{"compound": "N4Th2Ti", "space_group": "No. 64", "method": "r²SCAN", "bulk modulus [GPa]": 205}
{"compound": "F16La16Ni7O24V", "space_group": "No. 2", "system": "gap: own, wavelength: 589, thickness: 500", "method": "r²SCAN+U", "theoretical height of the onset of absorption above the band gap [eV]": 1.95, "theoretical Kane energy of the transition across the least direct gap [eV]": 0.00, "refractive index at 589 nm": 2.07, "birefringence at 589 nm": 0.054}
{"compound": "(110) CsScTe2 surface", "space_group": "No. 140", "method": "r²SCAN", "surface energy [J/m2]": 0.14}
{"compound": "Ga2In2O11V2", "space_group": "No. 150", "method": "G0W0@r²SCAN", "theoretical band gap by G0W0 [eV]": 5.10}
{"compound": "(120) P6Sn2Sr5 surface", "space_group": "No. 55", "method": "r²SCAN", "remark": "perhaps lowered by a distortion", "surface energy [J/m2]": 0.83}
{"compound": "Dy2ZnGa2O7", "space_group": "Pnnm", "method": "r²SCAN", "volume [Å³/atom]": 12.2}
{"compound": "AgAl8O48Y23", "space_group": "No. 1", "method": "HSE", "theoretical band gap [eV]": 2.14}
{"compound": "NdPtSb", "space_group": "P63mc", "method": "r²SCAN", "volume [Å³/atom]": 24.4}
{"compound": "K5LiPb3I12", "space_group": "P2/m", "method": "HSEsol", "density [g/cm³]": 4.14, "energy above competing phases [meV/atom]": 16}
{"compound": "F6GeZn", "space_group": "No. 148", "method": "r²SCAN", "shear modulus [GPa]": 35, "Young's modulus [GPa]": 79}
{"compound": "Gd2MgZrO6", "space_group": "R3", "method": "HSE", "remark": "without LO-TO splitting", "highest zone-center phonon frequency [cm-1]": 679}
{"compound": "Ge2ScTiY2", "space_group": "No. 8", "method": "r²SCAN", "formation energy [eV/atom]": -0.83}
{"compound": "BaO12RaSi3Ti2", "space_group": "No. 198", "method": "r²SCAN", "density [g/cm³]": 4.85, "cohesive energy [eV/atom]": 6.44}
{"compound": "(001) Be4Ni5Si2 surface", "space_group": "No. 71", "system": "non-spin-polarized", "method": "LDA", "surface energy [J/m2]": 2.39}
{"compound": "FeMo6O36Y17", "space_group": "No. 1", "method": "r²SCAN+U", "bulk modulus [GPa]": 159}
{"compound": "CrZr2V2O12", "space_group": "Pbcn", "method": "r²SCAN", "volume [Å³/atom]": 17.2}